Calculated properties

CGeSiSn(112̄0) (space group No. 160), film 7.4 angstroms in thickness by PET-OMAD-S (machine-learned potential) => surface energy per unit area 1.19 J m⁻²